a-InGaZnO₄ (low density, 5.24 g/cc), H atom (neighbours Zn at 1.65 Å (which has 3 O), In at 1.83 Å (4 O); nearest O at 2.75 and 2.96 Å) at an O vacancy holding one H (charge +1; as H on metal; the missing O was bonded to 2 In and 2 Zn; nearest metals Zn at 1.7 Å, In at 2.3 Å, Zn at 2.4 Å, In at 2.8 Å and Zn at 4.3 Å) by HSE06 on r2SCAN geometries (remark: such values missed their lab check, which had only other elements; a learned potential made the glass; includes a lasting rearrangement of the glass) => nuclear quadrupole coupling constant C_Q of ²H 0.075 MHz, quadrupolar asymmetry parameter η_Q 0.26
amorphous In-Zn oxide (In:Zn = 1:3), H atom (of a hydroxyl; nearest O at 1.010 and 1.50 Å; its O has Zn at 2.00 Å (which has 3 O), Zn at 2.02 Å (5 O), In at 2.16 Å (6 O)) at interstitial H (charge -1; as a hydroxyl; nearest metals Zn at 2.3 Å, Zn at 2.4 Å, In at 2.7 Å, Zn at 2.7 Å and Zn at 2.8 Å) by DFT-r2SCAN (remark: such values missed their lab check, which had only other elements; a learned potential made the glass; it may ionize in a larger cell; metals trap two of the electrons, and in HSE06 such forms are almost never as stable as charge +1) => nuclear quadrupole coupling constant C_Q of ²H 0.168 MHz, quadrupolar asymmetry parameter η_Q 0.06
a-In–Ga–Zn–O with cation ratio In:Ga:Zn = 2:1:2, H atom (of a hydroxyl; nearest O at 0.967 and 2.35 Å; its O has Zn at 2.08 Å (which has 5 O), In at 2.29 Å (4 O)) at interstitial H (charge -1; as a hydroxyl; nearest metals Zn at 2.5 Å, In at 2.7 Å, Ga at 2.7 Å, Ga at 2.9 Å and Ga at 3.0 Å) by LAK on r2SCAN geometries (remark: such values missed their lab check, which had only other elements; a learned potential made the glass; it may ionize in a larger cell; metals trap two of the electrons, and in HSE06 such forms are almost never as stable as charge +1; includes a lasting rearrangement of the glass) => nuclear quadrupole coupling constant C_Q of ²H 0.303 MHz, quadrupolar asymmetry parameter η_Q 0.02
a-In–Ga–Zn–O with cation ratio In:Ga:Zn = 5:1:3, H atom (of a hydroxyl; nearest O at 1.002 and 1.67 Å; its O has Zn at 2.03 Å (which has 3 O), In at 2.18 Å (5 O), In at 2.36 Å (6 O)) at interstitial H (charge -1; as a hydroxyl; nearest metals Zn at 2.4 Å, In at 2.6 Å, Zn at 2.6 Å, In at 2.7 Å and Zn at 2.9 Å) by HSE06 on r2SCAN geometries (remark: such values missed their lab check, which had only other elements; a learned potential made the glass; it may ionize in a larger cell; metals trap two of the electrons, and in HSE06 such forms are almost never as stable as charge +1; includes a lasting rearrangement of the glass) => nuclear quadrupole coupling constant C_Q of ²H 0.190 MHz, quadrupolar asymmetry parameter η_Q 0.06
amorphous In-Ga-Zn oxide (In:Ga:Zn = 1:1:2), H atom (neighbours Zn at 1.75 Å (which has 3 O), In at 1.90 Å (4 O); nearest O at 2.97 and 2.99 Å) at an O vacancy holding one H (charge +1; as H on metal; the missing O was bonded to 2 In and 2 Zn; nearest metals Zn at 1.9 Å, In at 2.1 Å, In at 2.5 Å, Zn at 3.0 Å and Ga at 3.4 Å) by HSE06 on r2SCAN geometries (remark: such values missed their lab check, which had only other elements; a learned potential made the glass) => nuclear quadrupole coupling constant C_Q of ²H 0.048 MHz, quadrupolar asymmetry parameter η_Q 0.56